Simulation summary

Q: What does r²SCAN give for Rh2IrZnAl2 [P4/mmm]?
A: The heat of formation is -0.9 eV/atom.

Task: estimate the GGA-PBEsol result for In<sub>4</sub>Zn<sub>2</sub>La [Cmmm].
Answer: heat of formation -0.2 eV/atom

In experiments on FeTe2 (Pnnm), the formation enthalpy is -17.3 kcal/mol (ε, 298 K).
Q: What does r2SCAN+rVV10 give for marcasite iron ditelluride?
A: The heat of formation is -0.1 eV/atom.

Task: estimate the r²SCAN result for TaLi<sub>2</sub>NaSe<sub>4</sub> [I-42m].
Answer: heat of formation -1.2 eV/atom

Q: What does r²SCAN give for ScAgS<sub>2</sub> [R-3m]?
A: The heat of formation is -1.4 eV/atom.

Task: estimate the r²SCAN result for Mg<sub>4</sub>K<sub>4</sub>H<sub>3</sub>F<sub>9</sub> [Pm-3n].
Answer: heat of formation -2.8 eV/atom

Q: What does r²SCAN give for Ca2Bi [I4/mmm]?
A: The heat of formation is -0.9 eV/atom.

Q: What does HSE give for Cd<sub>2</sub>K<sub>2</sub>O<sub>3</sub> [P2<sub>1</sub>/c]?
A: The heat of formation is -1.1 eV/atom.

Task: estimate the r²SCAN result for CdBaOTe [Cmc2<sub>1</sub>].
Answer: heat of formation -1.7 eV/atom

Task: estimate the r2SCAN+rVV10 result for sodium nitride [R-3m].
Answer: heat of formation 0.0 eV/atom

Task: estimate the r2SCAN+rVV10 result for CaMgCd4Sb4 [P-3m1].
Answer: heat of formation -0.4 eV/atom

Task: estimate the r²SCAN result for AlAuSc [Pnma].
Answer: heat of formation -0.8 eV/atom

Q: What does r²SCAN give for Ga<sub>2</sub>ZnMg<sub>2</sub> [P4/mbm]?
A: The heat of formation is -0.1 eV/atom.

Task: estimate the r²SCAN result for palladium phosphide sulfide [Pbcn].
Answer: heat of formation -0.5 eV/atom

Q: What does r²SCAN give for RbZr2Pd2As3 [P-3m1]?
A: The heat of formation is -0.9 eV/atom.

Task: estimate the r²SCAN result for ZrTc2Ga [No. 225].
Answer: heat of formation -0.2 eV/atom